First-principles data

TlFrIBr [#10]; mBEEF; FrTlBr$_2$–FrTlI$_2$ mixing energy (R-3m endmembers as reference) 13.88 meV/atom